Compound, Symmetry, Method, Remark, Result, experiment
TlKBr₂, P4/mmm, DFT-r2SCAN, -, magnetic moment 0.0 μ_B/atom, -
CuK₃Cl₅, C2/c, r2SCAN+rVV10, -, mass per unit volume 2.54 g/cc; decomposition energy (negative if stable) 43 meV atom⁻¹; cohesive energy (E_coh) 3.26 eV atom⁻¹, -
FeNF₃, I4₁md, r2SCAN+U, -, mass per unit volume 3.00 g/cc, -
Mn₆Zr₂NdSi₆, I4/mmm, DFT-r2SCAN, -, formation energy per atom -0.6 eV atom⁻¹, -
MnFeC₂O₆, P2/c, DFT-r2SCAN, -, largest atomic magnetic moment 4.24 μB; saturation magnetic polarisation Js 0.00 T; energy of the lowest non-ferromagnetic order relative to the ferromagnetic state -19 meV per magnetic atom, -
GaCoCa₂O₅, P1, r2SCAN+U, -, mass per unit volume 4.42 g/cc; decomposition energy (negative if stable) 32 meV atom⁻¹, -
Sn₅Ca₂Ge, P4/mmm, DFT-r2SCAN, -, average volume per atom 26 Å³/atom, -
Sr3Fe2O5Cl2, I4/mmm, r2SCAN+U+rVV10, -, formation energy per atom -2.6 eV atom⁻¹, -
FeCo₂CuS₄, C2, "r2SCAN linear response, Monte Carlo", -, antiferromagnetic ordering temperature T_N from linear-response exchange parameters 534 K, -
Sn₂Sr₆Ge, P6̄2m, DFT-r2SCAN, -, formation energy per atom -0.7 eV atom⁻¹, -
double perovskite NbCrSr₂O₆, -, DFT-HSE06, -, formation energy per atom -2.9 eV atom⁻¹, -
PtLaKO₃, Pmmn, DFT-HSE06, -, calculated band gap 1.7 eV, -
VNaCl₃, Cmcm, DFT-r2SCAN, -, mass per unit volume 2.43 g/cc; decomposition energy (negative if stable) 107 meV atom⁻¹; cohesive energy (E_coh) 3.69 eV atom⁻¹, -
V₈Ta₄H₅, P6̄m2, DFT-r2SCAN, -, mass per unit volume 9.74 g/cc; decomposition energy (negative if stable) 36 meV atom⁻¹; cohesive energy (E_coh) 4.92 eV atom⁻¹; DOS at EF 0.41 per eV per atom, -
manganese ditelluride (MnTe₂), R3̄m, DFT-r2SCAN, -, largest atomic magnetic moment 3.64 μB; saturation magnetic polarisation Js 0.43 T; absolute DOS spin polarization at EF 68 %; energy of the lowest non-ferromagnetic order relative to the ferromagnetic state 15 meV per magnetic atom, "MnTe2 (cubic, Pa-3): ordered moment 5 μB (for Mn, 4.2 K)"
BePdLu, P6₃/mmc, DFT-r2SCAN, -, formation energy per atom -0.6 eV atom⁻¹, -
Ba2ScPaO6, Fm-3m, DFT-PBE, -, magnetic moment 0.0 μ_B/atom, -
Ga₄ZnCoLu, P4/mmm, DFT-r2SCAN, -, formation energy per atom -0.4 eV atom⁻¹, -
Li2MgNi2O5, Cm, r2SCAN+U, the magnetic order is undecided, largest atomic magnetic moment 1.58 μB; saturation magnetic polarisation Js 0.27 T; absolute DOS spin polarization at EF 100 %; energy of the lowest non-ferromagnetic order relative to the ferromagnetic state 0.8 meV per magnetic atom, -
NaH₂P₃O₆F₆, P1, r2SCAN+rVV10, -, magnetic moment 0.0 μ_B/atom, -
K2Ag, P6/mmm, DFT-r2SCAN, -, magnetic moment 0.0 μ_B/atom, -
CuGdAs₂, I4/mmm, DFT-r2SCAN, -, formation energy per atom -0.9 eV atom⁻¹, -
Ni₄SrSi₂, I4/mcm, DFT-r2SCAN, -, B0 144 GPa, -
TaCsTe₃, C222₁, DFT-r2SCAN, -, average volume per atom 37 Å³/atom, -